Calculated properties

With r2SCAN, we obtain for a random substitutional alloy of Y2O2.938Se0.062 (Ia-3, #206) a formation energy of -3.81 eV per atom.
With r²SCAN+U, we obtain for the (11-20) facet of hexagonal perovskite NiRbCl3 (Cl-terminated, with RbNiCl beneath) a filled surface states above valence top of 0.48 eV and a tensile surface stress averaged over directions of -0.1 N/m.
With r2SCAN, we obtain for the (0001) surface of hcp Mg (P63/mmc) (ending in Mg over Mg) a work function of 3.81 eV. Measurements on the (0001) surface of Mg (P63/mmc) find a work function of 3.86 eV (hcp, (0001) face).
With r²SCAN with HSE06 band edges, we obtain for a substitutional lithium impurity at the mercury site (LiHg) in HgMg2S3 (Fdd2, #43) (in the growth environment that most promotes this defect) a formation energy with Fermi level in mid gap of 0.36 eV.
With r²SCAN with HSE06 band edges, we obtain for a substitutional lithium impurity at the magnesium site (LiMg) in Mg8B5N10I (Imma, #74) (8i Wyckoff site with reduced coordinates (0.2, 0.25, 0.03)) (remark: further charges may be stable) a zero phonon line (electron capture at charge 0) of 2.79 eV, a relaxation energy (electron capture at charge 0) of 0.71 eV, a mean phonon energy (electron capture at charge 0) of 78 meV, a lower bound on the Huang Rhys factor (electron capture at charge 0) of 9.1, a classical barrier to nonradiative capture (electron capture at charge 0) of 1.52 eV and an emission peak if radiative (electron capture at charge 0) of 2.08 eV.
Calculations on C on O's site next to Li on Ga's site in β-Ga2O3 (C2/m) with HSE06 yield a binding energy (positive if they attract) (C_O(+4) + Li_Ga(-2) → C_O–Li_Ga(+2)) of 4.55 eV.
Calculations on a random substitutional alloy of (Bi0.9585Fe0.0415)2S3 (Pnma, #62) with HSE06 yield a theoretical band gap of 1.58 eV.
With HSE06, we obtain for Bi on Si's site next to Zn on Si's site in diamond cubic Si (Fd-3m) (remark: shallow levels aren't counted) a highest stable charge of 0 e and a lowest stable charge of -1 e.
With r²SCAN with HSE06 band edges, we obtain for a zinc vacancy (VZn) in ZnY2O4 (C2/m, #12) (in the growth environment that most promotes this defect) a formation energy with Fermi level in mid gap of 0.94 eV.
With DD-RSH-CAM, we obtain for a substitutional nitrogen impurity at the oxygen site (NO) in TaCsB2O6 (Pmn2_1, #31) (2a position with (x, y, z) = (0, 0.48, 0.74)) a transition level above valence band (+1/0) of 1.75 eV, a transition level below conduction band (+1/0) of 5.27 eV, a transition level above valence band (0/-1) of 3.91 eV and a transition level below conduction band (0/-1) of 3.11 eV.
Calculations on a boron vacancy (VB) in BPS4 (I222, #23) with r²SCAN+rVV10 with HSE06 band edges yield a zero phonon line (electron capture at charge 0) of 2.35 eV, a relaxation energy (electron capture at charge 0) of 1.35 eV, a mean phonon energy (electron capture at charge 0) of 26 meV, a lower bound on the Huang Rhys factor (electron capture at charge 0) of 52.8, a classical barrier to nonradiative capture (electron capture at charge 0) of 0.18 eV and an emission peak if radiative (electron capture at charge 0) of 0.99 eV.
Calculations on the (021) facet of Zn3Sc2 (Cmcm, #63) (ScZn-terminated, with Zn beneath) with r2SCAN yield an outer atoms move out from slab middle (Sc) of -0.29 Å and an outer atoms move out from slab middle (Zn) of -0.15 Å.